Calculated properties

1. am-InGaZnO4, Zn atom (bonded to 4 O; 2.60 Å from the defect) at interstitial H (charge +1; as a hydroxyl; nearest metals Ga at 2.4 Å, Zn at 2.6 Å, Ga at 2.6 Å, Ga at 3.1 Å and Zn at 3.1 Å): HSE06 on r2SCAN geometries (remark: such values missed their lab check; a learned potential made the glass) quadrupole coupling C_Q of ⁶⁷Zn 23.4 MHz
2. a-InZnO (In:Zn = 5:1), Zn atom (bonded to 5 O; 2.52 Å from the defect) at interstitial H (charge -1; as a hydroxyl; nearest metals Zn at 2.5 Å, In at 2.6 Å, In at 2.8 Å, In at 2.9 Å and In at 2.9 Å): r²SCAN (remark: such values missed their lab check; a learned potential made the glass; it may ionize in a larger cell; metals trap two of the electrons, and in HSE06 such forms are almost never as stable as charge +1; includes a lasting rearrangement of the glass; the sign means little, as η is near 1) quadrupole coupling C_Q of ⁶⁷Zn -12.9 MHz, field-gradient asymmetry η 0.98